{"compound": "Pb6SbSnS8", "space_group": "P1, triclinic", "system": "near pair", "method": "SevenNet-l3i5 (machine-learned potential)", "defect pairing energy (negative when pairing is favourable) [eV]": 0.209}
{"compound": "ordered Ba0.5Sr0.5BiCuS3", "space_group": "Amm2, orthorhombic", "method": "r2SCAN", "V/N [A^3/atom]": 23.4}